DFT results

At the rev-vdW-DF2 level, Pt(CH3)2(CO)2* + O* -> Pt(CH3)2(CO)* + CO2* on Pt (111) shows a dTS(Pt-C), breaking bond of 2.88 Å, a dTS(C-O), forming bond of 2.01 Å, a magnitude of the imaginary frequency at the transition state in the rigid-slab approximation of 257 cm⁻¹, a transition-state net Bader charge of the adsorbate of -0.53 e and a ZPE correction to the forward barrier of -0.04 eV.